Ir3Ga2S2 (R-3m) was studied in r²SCAN, where its density of states at the Fermi energy equals 0.50 per eV per atom.